Crystal, Space group, System, Method, Remark, Work function φ [eV]
W₂MoS₃Se₃, -, "P at the Se position (site 3 of 3) in a sheet, 16.7% P", GGA-PBEsol, -, 5.56
Ti2AuCu, P4mm, "(110) surface, 9.0 Å film", PW91, -, 4.41
TiTaC₂, R3̄m, "(112̄0) surface plane, 6.2 Å film", GGA-PBEsol, -, 4.12
Ni3Ga4, C2/m, "(001) surface, 9.1 Å film", r2SCAN+rVV10, -, 4.56
SnSiO4, -, "(010) film, about 10 Å thick ({110} on the underlying tetragonal axes), with S for the outermost O", HSEsol, doubtful: this k-mesh is coarse for a metal, 5.89
MoSeTe, -, "neutral Mo-on-Se antisite in a sheet, 36-atom cell", DFT-LDA, doubtful, 4.44
tetragonal lanthanum carbide, I4/mmm, "(110) surface plane, 13.8 Å film", optB88-vdW, -, 2.42
GeSiCSn, P3m1, "(112̄0) surface plane, 5.6 Å film", GGA-PBEsol, -, 4.96